First-principles data

A freestanding sheet of NiClBr (R3m, rhombohedral) (layer count 2) was studied in PBE+D3(BJ), where its net magnetic moment μ equals 0.67 μB/atom. Within HSE06, BaPbV2Se6 (P-6m2, hexagonal) is found to have a net magnetic moment μ of 0.20 μB/atom. The (110) surface of B2 TiCo (Pm-3m) (8.4 Å film) was studied in vdW-DF, where its net magnetic moment μ equals 0.06 μB/atom. Within PBE, a (0001) film of Ni (about 8 Å thick, with Fe for the outermost Ni) is found to have a net magnetic moment μ of 1.53 μB/atom. A freestanding sheet of TiVTe4 (P2/m, monoclinic) (layer count 2) was studied in LDA, where its net magnetic moment μ equals 0.15 μB/atom. Within rev-vdW-DF2, VCrCl6 (R3, rhombohedral) is found to have a net magnetic moment μ of 0.62 μB/atom. Within RPBE, a (111) slab of Be2B (approximately 11 Å thick, with Mn on the outermost Be sites) is found to have a net magnetic moment μ of 0.51 μB/atom. Ba2FeTaO6 (P4/mmm, tetragonal) was studied in PBEsol (remark: not the ground state), where its net magnetic moment μ equals 0.39 μB/atom. Fe3CoNi2 (C2/m, monoclinic) was studied in r2SCAN, where its net magnetic moment μ equals 1.92 μB/atom. V2CoNi3Sn2 (Pn-3m) was studied in WC, where its net magnetic moment μ equals 0.33 μB/atom. Within PBEsol, MnNiSeTe (P3m1, trigonal) is found to have a net magnetic moment μ of 0.80 μB/atom. NiAg(11-20) (P-6m2, hexagonal) (5.4 Å slab) was studied in PBEsol (remark: doubtful), where its net magnetic moment μ equals 0.21 μB/atom.